DFT results

- Ruddlesden-Popper Ba2ZrO4, uniaxially strained by -1% along [100]: DD-RSH-CAM calculated band gap 5.9 eV
- PdNiAgSn (space group I-4m2, No. 119), using the PdNiCuSn cell parameters: DFT-HSE06 calculated band gap 0.0 eV
- Ta2Ti3Ni (space group R-3m, No. 166): rSCAN calculated band gap 0.0 eV
- KTlTeSe4 (space group Cm, No. 8), +0.8% equibiaxial strain in (001): MN12-SX calculated band gap 1.5 eV
- TaAs2 (space group P6422): HISS calculated band gap 0.0 eV
- GaAl2P2As (space group I-4m2): DFT-HSE06 calculated band gap 2.2 eV
- Mg4ZnSe5 (space group R3m, No. 160), pressure: 1.5 GPa: DFT-r2SCAN calculated band gap 2.6 eV
- Ba2La2O2S3 (space group C2/m, No. 12), using the Sr2La2O2S3 cell parameters: MGGAC calculated band gap 2.9 eV
- ZrO2 (zirconia) (space group Pbca, No. 61): DFT-HSE06 calculated band gap 5.5 eV; vs lab value: ZrO2 (phase not stated): band gap 5.8 eV (indirect)
- TiSnSe4 (space group P2221, No. 17), using the TiSnS4 cell parameters: ωB97X calculated band gap 5.9 eV
- Cd2PCl2 (space group C2/m, No. 12): DD-RSH-CAM+SOC calculated band gap 3.3 eV
- LuAlCl6 (space group C2, No. 5): r²SCAN+D3(BJ)-ATM+SOC calculated band gap 5.3 eV
- Si5GeSn4 (space group I-4m2, No. 119), pressure: 4 GPa: DFT-PBEsol calculated band gap 0.1 eV
- Sc3CoAl3Ge2 (space group P-62m), +0.5% biaxial strain in the (10-10) plane: DFT-HSE06 calculated band gap 0.0 eV
- Nb5Ge (space group Cmmm): LDA (VWN) calculated band gap 0.0 eV
- MoTe3S8 (space group R-3m, No. 166): PBEsol+DMFT calculated band gap 0.0 eV
- YZrTaO6 (space group P42nm, No. 102): DFT-HSE06 calculated band gap 4.9 eV
- Cd3Hg2STe4 (space group R3m, No. 160): r²SCANh+SOC calculated band gap 0.4 eV
- B1 tantalum carbide: HISS calculated band gap 0.0 eV
- Mg3CdSe4 (space group R-3m), on the lattice of Mg3ZnSe4: BEEF-vdW calculated band gap 1.1 eV
- NbSTe (space group P3m1, No. 156): HISS calculated band gap 0.0 eV
- MgCdSSe (space group Pmm2), at 1 GPa: GLLB-SC calculated band gap 3.2 eV
- MgHg3S4 (space group P3m1), +2.25% shear strain between [1-100] and [0001]: DFT-HSE06 calculated band gap 1.0 eV
- In2GaAlP4 (space group Pmm2, No. 25): r²SCAN+D3(BJ) calculated band gap 1.6 eV; vs lab value: Al0.25Ga0.25In0.5P (alloy, F-43m): band gap 2.25 eV (disordered alloy, at direct-indirect crossover composition)